DFT results

Crystal; Symmetry; Method; Result
Bi3CdO5I; P21; r²SCAN+D4; "wavenumber of the lowest optical phonon at the Γ point 28 1/cm; highest phonon frequency at Γ with the non-analytical term correction 563 1/cm; minimum eigenvalue of the static dielectric tensor 15.28"
CdAgTlSe2; P2/m; r²SCAN+rVV10; "wavenumber of the lowest optical phonon at the Γ point 28 1/cm; maximum phonon frequency ω_max 184 1/cm"